DFT results

According to DFT-HSE06, Cu substituting for Cd in CdCl2 in P-4m2 (1 in 8) has a computed HOMO-LUMO gap of 2.491 eV, a net spin magnetic moment per cell of 1 Bohr magnetons and a largest single-site spin moment (m_max) of 0.698 Bohr magnetons.
According to DFT-PBEsol, a RhNiAl₂(110) slab in P4/mmm, #123 (6.3 Å thick) has a WF of 4.8 eV.
According to DFT-r2SCAN, the (010) surface of C54 TiGe2 in Fddd (10.7 Å film) has a WF of 4.7 eV.
According to DFT-PBE, an ordered Hg₀.₈Zn₀.₂S(11-20) slab in R3m, #160 (4.2 Å thick) has an average nearest-neighbor distance ⟨dNN⟩ of 2.431 Å, a vertical distance between the film's topmost and bottommost nuclei of 2.535 Å and a minimum nearest-neighbour distance of 2.267 Å.